Computed values

monoclinic Zr3Ta6BC2 in C2/m | PBEsol | average bond length from C to its 6 closest atoms 2.218 Å | average bond length from B to its 6 closest atoms 2.274 Å